Computed values

PET-OMat-S (machine-learned potential) predicts that Hf$_2$GaN (space group R$\bar{3}$m, #166) has an elastic constant C44 of 74.22 GPa, a Poisson's ratio (Hill average) of 0.280, a longitudinal speed of sound in a polycrystal of 4.662 km/s, a transverse speed of sound in a polycrystal of 2.578 km/s and an elastic Debye temperature of 342.3 K.